Calculated properties

Th3Se3H3IBr2 (space group No. 8) by MS0 → calculated energy gap 2.88 eV